DFT results

Crystal	Space group	Functional	Result
YInSe3	Pnma	r²SCAN+rVV10	lowest optical phonon frequency 46 cm^-1; highest phonon frequency at Γ with the non-analytical term correction 222 cm^-1
CuHg2InS4	I-42m, #121	DFT-HSE06	calculated direct gap E_g^dir 0.67 eV
TlTbZnTe3	Cmcm, #63	r²SCAN, on the structure from r²SCANh	optical relative permittivity at the r²SCAN level 8.49
LaYIn6	P4/mmm, #123	DFT-r2SCAN	E_form -0.56 eV atom⁻¹
Y3ZrN4	Cmmm, #65	r²SCAN, with independent particles	k_film(248 nm) 0.77; film refractive index at 248 nm 2.43
ZrAsH	P-6m2, #187	DFT-r2SCAN	net spin moment 0.00 μB/atom
Hf3NiN	Cmcm, #63	DFT-r2SCAN	elastic shear modulus 101 GPa; Young's modulus (Y) 257 GPa
rocksalt ScSb	-	the Boltzmann equation for a metal (on r²SCAN's electron-phonon coupling, with PBEsol's spin-orbit correction)	electronic mean free path ℓ at T = 300 K 28.2 nm; intrinsic (phonon-limited) resistivity ρ at 300 K 17.91 μΩ-cm; ρ(300 K) for 8 nm × 8 nm wire (r2SCAN, SOC-corrected where applicable) 65.5 μΩ-cm; τ_Drude (300 K, r2SCAN, SOC-corrected where applicable) 41.0 fs; ρ_max/ρ_min over directions (r2SCAN, SOC-corrected where applicable) 1.00; minimum over directions of the phonon-limited resistivity ρ at 300 K (r2SCAN, with SOC correction if any) 17.91 μΩ-cm